Computed values

cubic K4SnS4 in P-43m was studied in PBEsol+D3(BJ), where its effective mass of electrons equals 0.45 m_e.

Experiment gives CuI (F-43m) an electron mass of 0.33 m_e (weighted average over directions). Within rSCAN, marshite (CuI) is found to have an effective mass of electrons of 0.18 m_e.

Within LDA, monoclinic Mg2TiSn3O10 in Cm (+1.5% biaxial strain in the (001) plane) is found to have an effective mass of electrons of 0.45 m_e.

In experiments on BaTiO3 (P4mm), the electron mass is 6.5 m_e (n-type). Within GGA-PBE, cubic perovskite BaTiO3 is found to have an effective mass of electrons of 0.59 m_e.

Within mBJ, rhombohedral KNbS3 in R3m is found to have an effective mass of electrons of 0.48 m_e.

Within GLLB-SC, monoclinic ordered Ga0.75Al0.125In0.125P in Pm is found to have an effective mass of electrons of 0.17 m_e.

Within MS2, rhombohedral TlSbO3 in R-3 (on the lattice of BiSbO3) is found to have an effective mass of electrons of 0.86 m_e.

trigonal Cd3PbS3Se in P3m1 (on the lattice of Cd3HgS3Se) was studied in GGA-PBE, where its effective mass of electrons equals 0.26 m_e.